compound	symmetry	method	result	lab value
Rb2WCl6	I4/mmm	r2SCAN+rVV10	maximum local magnetic moment 1.16 μB; saturation magnetic polarisation J_s 0.00 T	-
Cs1 O8 P2 Re1	P-3	r²SCAN	maximum local magnetic moment 0.93 μB; saturation magnetic polarisation J_s 0.00 T; ferromagnetic stabilization energy relative to the lowest competing magnetic order -1 meV per magnetic atom	-
γ-LiFeO2	I41/amd	GGA-PBE	maximum local magnetic moment 3.55 μB; saturation magnetic polarisation J_s 0.00 T; ferromagnetic stabilization energy relative to the lowest competing magnetic order -192 meV per magnetic atom	ordered moment = 4.5 μB (tetragonal, for Fe, 77 K)
UOs2Si2 (uranium osmium silicide)	I4/mmm	GGA-PBE	maximum local magnetic moment 1.66 μB; saturation magnetic polarisation J_s 0.00 T; unsigned degree of spin polarisation at E_F 0.0 %; ferromagnetic stabilization energy relative to the lowest competing magnetic order -23 meV per magnetic atom	-